{"formula": "GeTi3O8", "sg": "P312", "case": "-4.5% uniaxial strain along [0001], other dimensions held", "xc": "LDA", "conduction-band effective mass [mₑ]": 1.69}
{"formula": "ScGe2SbTe5", "sg": "P3m1", "xc": "rev-vdW-DF2", "volume [Å^3/atom]": 29.1}